Computed values

formula, case, measured, functional, calculated Eg^dir [eV]
3C-carborundum(110) surface, "d_slab = 10.8 Å, hydrogen termination", "bulk SiC (3C, F-43m): smallest direct gap = 5.8 eV (X5v-X1c critical point transition, assigned with band calculation, reflectivity)", HSE06@PBE, 2.859